DFT results

Calculations on CH3C(CH3)OH(ads) on Pt(111) with r²SCAN+rVV10//rev-vdW-DF2 (remark: the same calculation in rev-vdW-DF2 missed its lab check) yield a ΔE_form with CH4, H2O and H2 gases as the energy reference of 1.64 eV.

With optB88-vdW//rev-vdW-DF2, we obtain for CH2CCHCHCHCHCC adsorbed on the Al/Cu-terminated (101) surface of θ-CuAl2 (remark: the same calculation in rev-vdW-DF2 missed its lab check) a ΔE_f [CH4(g)/H2(g) reference] of 10.25 eV.

Calculations on nitrogen vacancy (V_N) in the vicinity of the SiO2/GaN(1-100) interface (4.4 Å into the GaN from interface 1, at a site bonded to 4 Ga, Fermi level at the VBM of GaN, against N2 molecules) with r²SCAN (remark: one site in one model; not checked against measurements) yield a formation energy for a defect charge of +3 of 2.13 eV, a formation energy for a defect charge of +2 of 2.00 eV, a formation energy for a defect charge of +1 of 1.86 eV, a formation energy for a defect charge of 0 of 4.14 eV and a formation energy for a defect charge of -1 of 6.65 eV.

With optB88-vdW//rev-vdW-DF2, we obtain for CHOH/Mo(321) with 1.8 acac nm⁻² preadsorbed (1.67 nm² cell, acac: acetylacetonate) (remark: the same calculation in rev-vdW-DF2 missed its lab check on clean surfaces; the layer has a lower arrangement that the search missed) a ΔE_form with CH4, H2O and H2 gases as the energy reference of 0.97 eV.

Calculations on atomic H adsorbed on Al/Ni-terminated NiAl(110) precovered with 4.9 Al(CH3) per nm² (1.64 nm² cell) with RPBE//rev-vdW-DF2 (remark: the same calculation in rev-vdW-DF2 missed its lab check on clean surfaces) yield a formation energy relative to H2(g) of -0.01 eV.

Calculations on BOC(CH3)(CHC(CH3)(O))* on Ir(100) with r²SCAN+rVV10//rev-vdW-DF2 (remark: the same calculation in rev-vdW-DF2 missed its lab check) yield a formation energy with BH3(g), H2O(g), CH4(g) and H2(g) as reference species of 1.16 eV.

Calculations on Ge on Si's site near the interface of pseudomorphic Si0.5Ge0.5 on Si(001) (0.7 Å into the Si from interface 1, at a site bonded to 1 Ge + 3 Si, Fermi level at the VBM of Si0.5Ge0.5, against Ge and Si) with HISS (remark: one site in one model; not checked against measurements) yield a formation energy for a defect charge of 0 of 0.01 eV.

With HSE, we obtain for a C vacancy near the interface of SiO2 on the polar faces of 4H-SiC (model 3) (1.2 Å into the 4H-SiC from interface 1, the Si face, (0001), of 4H-SiC against SiO2, at a site bonded to 4 Si, Fermi level at the VBM of 4H-SiC, against graphite) (remark: one site in one model; not checked against measurements) a formation energy for a defect charge of 0 of 4.22 eV and a formation energy for a defect charge of -1 of 7.00 eV.

With optB88-vdW//rev-vdW-DF2, we obtain for CCHCHCHC on Al/Ru-terminated RuAl(110) (remark: the same calculation in rev-vdW-DF2 missed its lab check) a ΔE_f [CH4(g)/H2(g) reference] of 4.67 eV.

With RPBE//rev-vdW-DF2, we obtain for CH2C(O)CHC(CH2)O adsorbed on Rh(100) (remark: the same calculation in rev-vdW-DF2 missed its lab check) a ΔE_form with CH4, H2O and H2 gases as the energy reference of 6.66 eV.

Calculations on an interstitial Ge atom close to the interface of HfO2/SiO2 with Si0.75Ge0.25(001) pseudomorphically strained to Si (0.3 Å into the Si0.75Ge0.25 from interface 4, the lower (001) face of Si0.75Ge0.25 against SiO2, bonded to 3 Ge + 2 Si at charge +2, bonded to 1 Ge + 1 H + 1 Si at charge -1, Fermi level at the VBM of Si0.75Ge0.25, against Ge) with r²SCAN (remark: one site in one model; not checked against measurements) yield a formation energy for a defect charge of +2 of 2.91 eV and a formation energy for a defect charge of +1 of 2.69 eV.

Calculations on SiHI2 adsorbed on Ru/Si-terminated CsCl-type RuSi(110) precovered with 7.2 Cl per nm² (0.97 nm² cell) with r²SCAN+rVV10//rev-vdW-DF2 (remark: the same calculation in rev-vdW-DF2 missed its lab check on clean surfaces; the layer rearranges into a higher form than its reference, and a lower one may exist) yield a ΔE_form with HI, SiH4 and H2 gases as the energy reference of -2.10 eV and a ΔΔE_ads vs. clean surface (positive = weaker binding) of 1.54 eV.